K8As2Se (#71) | r2SCAN+rVV10 | electrons per atom (filled shells, K 3p): 6.0 | band centre from the valence band top (filled shells, K 3p): -14.92 eV | electrons per atom (filled shells, As 4s): 1.8 | band centre from the valence band top (filled shells, As 4s): -8.44 eV | electrons per atom (filled shells, As 4p): 4.8 | band centre from the valence band top (filled shells, As 4p): -0.36 eV
La2Pt3CuSb4 (P-4m2) | DFT (r2SCAN) | electrons per atom (filled shells, Cu 3d): 9.8 | band centre from the Fermi level (filled shells, Cu 3d): -3.31 eV | electrons per atom (filled shells, Sb 5s): 1.6 | band centre from the Fermi level (filled shells, Sb 5s): -10.19 eV | electrons per atom (filled shells, Sb 5p): 3.4 | band centre from the Fermi level (filled shells, Sb 5p): -4.10 eV